1. silicon (Si), Al_Si–Cᵢ center, charge 0, spin 1/2, about C2v symmetry, nucleus: Si with 4 Si at 2.34 to 2.36 Å, 5.26 Å from the atom with the most spin, mean of 4 alike: HSE net spin on the atom (in its Voronoi cell) 0.012 electrons, net s spin on the atom (in its PAW sphere) 0.001 electrons, net p spin on the atom (in its PAW sphere) 0.004 electrons
2. monoclinic hafnia, point defect Cr_Hf, charge -2, spin 2, about C1 symmetry, nucleus: O with 3 Hf at 2.05 to 2.13 Å, 3.31 Å from the atom with the most spin: r2SCAN on HSE06 geometries net spin on the atom (in its Voronoi cell) 0.016 electrons